According to r2SCAN+rVV10, the reaction Hf(NEtMe)4 → Hf(NEtMe)3* + NEtMe* (dissociative adsorption) on bare Ge(100)-p(2×2), buckled-dimer reconstruction (1.28 nm² slab cell) (remark: not checked against measurements) has a reactant adsorption energy (negative if bound) of -2.78 eV, an E(product) − E(separated reactants) of -2.13 eV and a reaction energy relative to the separated reactants, product at the best site found of -2.93 eV.